Calculated properties

When the reaction GeCl4(g) + H* → GeCl3* + HCl(g) (exchange with a surface group; the two bonds swap partners) at a surface Sn atom next to Ge on H-covered Ge(001)-2×1 (2.56 nm² surface cell) is calculated with r2SCAN+rVV10, the d(Ge-Sn) of the new bond, product is 2.63 Å.